DFT results

- monoclinic CoCu3Ni intermetallic (Cm): PET-OMat-S (machine-learned potential) (remark: doubtful: the cell and its end members may not have kept one structure) energy of mixing from Co4Ni and Cu4Ni in the I4/m structure 98.04 meV/atom